The etch reaction NiCl2(s) + 2 HI(g) → NiI2(g) + 2 HCl(g) of bulk NiCl2 (R-3m) was studied in r2SCAN+rVV10, where its overall reaction energy per atom removed equals 2.11 eV.
The reaction Al* + 3 F* + 3 SiBr4(g) → Al vacancy + AlBr3(g) + 3 SiFBr3(g) at a top Al atom (originally bonded to 5 F) on amorphous-state AlF₃ (1.39 nm² surface cell) was studied in RPBE//r2SCAN+rVV10 (remark: r2SCAN+rVV10 missed its lab check on which materials etch; one site of one small amorphous model), where its overall reaction energy per atom removed equals 1.65 eV.
Within HSE06-D3(BJ)//r2SCAN+rVV10, the reaction Hf* + 4 F* + HCl(g) → Hf vacancy + HfF3Cl(g) + HF(g) at a top Hf atom (originally bonded to already come out onto the surface, 6.3 Å from its site, and has 6 F) on fluorinated (1̄11) surface of monoclinic HfO₂ with 18.3 F atoms per nm² (with surface reconstruction, 1.31 nm² surface cell) (remark: r2SCAN+rVV10 missed its lab check on which materials etch; the surface has many rebuilt forms, and lower ones may exist; the surface is metastable, as it has a lower form) is found to have an overall reaction energy per atom removed of 2.76 eV.
Within r2SCAN+rVV10, the etch reaction HfF4(s) + CF3COOH(g) → HfF3(CF3COO)(g) + HF(g) of bulk crystalline HfF₄ (C2/c) is found to have an overall reaction energy per atom removed of 2.96 eV.
The reaction Al* + 3 F* + H2(g) → Al vacancy + AlHF2(g) + HF(g) at a top Al atom (originally bonded to 2 O and 2 F) on amorphous Al2O3 with 7.2 F per nm² (1.11 nm² cell) was studied in rev-vdW-DF2//r2SCAN+rVV10 (remark: r2SCAN+rVV10 missed its lab check on which materials etch; one patch of a glass that a learned potential made; the surface is metastable, as it has a lower form), where its overall reaction energy per atom removed equals 4.28 eV.
The reaction Zn* + 2 HCl(g) + 2 NMe3(g) → Zn vacancy holding 2 H + ZnCl2(NMe3)2(g) at a top Zn atom (originally bonded to 3 O) on wurtzite-type ZnO(101̄0), clean surface (1.34 nm² surface cell) was studied in ωB97M-V//r2SCAN+rVV10 (remark: not checked against measurements), where its overall reaction energy per atom removed equals -3.41 eV.
Within ωB97M-V//r2SCAN+rVV10, the reaction Zr* + 4 F* + 3 Al(CH3)3(g) → Zr vacancy + ZrF(CH3)3(g) + 3 AlF(CH3)2(g) at a top Zr atom (originally bonded to 6 F) on β-phase ZrF₄(100) (1.54 nm² surface cell) (remark: r2SCAN+rVV10 missed its lab check on which materials etch) is found to have an overall reaction energy per atom removed of 4.43 eV.
Within HSE06-D3(BJ)//r2SCAN+rVV10, the reaction Zr* + 4 F* + Al(CH3)3(g) → Zr vacancy + ZrF3(CH3)(g) + AlF(CH3)2(g) at a top Zr atom (originally bonded to 6 F) on amorphous ZrF4 (1.39 nm² cell) (remark: r2SCAN+rVV10 missed its lab check on which materials etch; one site of one small amorphous model) is found to have an overall reaction energy per atom removed of 2.95 eV.
Within ωB97M-V//r2SCAN+rVV10, the reaction Sc* + 3 F* + 2 HI(g) → Sc vacancy + ScFI2(g) + 2 HF(g) at a top Sc atom (originally bonded to 6 F) on sixfold-coordinated site on ScF₃(100) (1.62 nm² surface cell) (remark: r2SCAN+rVV10 missed its lab check on which materials etch; includes a rearrangement of the surface; the vacancy's form may be peculiar to r2SCAN+rVV10) is found to have an overall reaction energy per atom removed of 5.03 eV.
The reaction Sn* + 4 F* + Si(CH3)3(OCH3)(g) → Sn vacancy + SnF3(OCH3)(g) + SiF(CH3)3(g) at a top Sn atom (originally bonded to 6 F) on SnF4(001) (1.65 nm² cell) was studied in r2SCAN+rVV10 (remark: this method missed its lab check on which materials etch), where its overall reaction energy per atom removed equals 4.24 eV.
The reaction Ga* + 3 F* + THF(g) → Ga vacancy + GaF3(THF)(g) at a top Ga atom (originally bonded to 3 F and 2 O) on fluorinated β-Ga2O3(010), with 11.6 F per nm² (1.37 nm² cell) was studied in HSE06-D3(BJ)//r2SCAN+rVV10 (remark: not checked against measurements; the surface is metastable, as it has a lower form), where its overall reaction energy per atom removed equals 2.99 eV.
Within rev-vdW-DF2//r2SCAN+rVV10, the etch reaction InF3(s) + 2 CO(g) → InF3(CO)2(g) of bulk InF3 (R-3c) (remark: only r2SCAN+rVV10 has a lab check's verdict) is found to have an overall reaction energy per atom removed of 2.12 eV.